triclinic Ni7CoSi8 [P-1], (01-1) face, treated as non-magnetic; DFT-PBEsol; γ_surf 2.18 J/m^2
triclinic Ga7CoSi8O28 [P1], (001) face; DFT-r2SCAN (remark: may be polar); γ_surf 1.50 J/m^2
GdNiSi2 [Cmcm], (131) surface; DFT-r2SCAN; γ_surf 1.44 J/m^2
sigma-phase IrNb2, (310) face; r²SCAN+rVV10; γ_surf 3.04 J/m^2
Mg4ZnSe5 [P21], (301) surface; DFT-r2SCAN; γ_surf 0.48 J/m^2
monoclinic Au3Pd8 [C2/m], (40-3) face; DFT-r2SCAN; γ_surf 1.60 J/m^2
ZrNbPd6 [P4/mmm], (100) surface; DFT-r2SCAN; γ_surf 1.74 J/m^2
hexagonal GaNiHf [P-62m], (11-20) face, treated as non-magnetic; DFT-r2SCAN; γ_surf 2.22 J/m^2
SrAg2Sn2 [I4/mmm], (104) surface; r²SCAN+rVV10; γ_surf 0.87 J/m^2
triclinic Ta2AgF12 [P-1], (001) face; r²SCAN+D4; γ_surf 0.09 J/m^2
DyAgSe2 [I41md], (112) surface; DFT-r2SCAN; γ_surf 0.49 J/m^2
monoclinic Hf8Mg15AgO32 [Cm], (001) face; DFT-r2SCAN; γ_surf 0.81 J/m^2